First-principles data

1. α-cristobalite SiO2(101) with 4.9 single silanols per nm², band of the O-H stretch of hydrogen-bonded OH bonded to Si (one mode per cell) at the reacting site after the step O-Ru(C5H5)* + H2O + H2O → O-Ru(OH)* + CpH + H2O (earlier: RuCp2 binds at O-H and loses Cp as CpH), 1.6 nm² cell: r²SCAN+rVV10 (remark: such values missed their lab check in r2SCAN+rVV10; the product may have lower forms; rough for a hydrogen-bonded group) fundamental frequency in the Morse oscillator model 3037 cm-1